Simulation summary

crystal, space group, method, relative energy vs. the Pmma polymorph [meV per atom]
KLaZr2O6, Imm2, PBE, 29.98
NbAg, Pm-3m, PET-OMAD-S (machine-learned potential), 237.6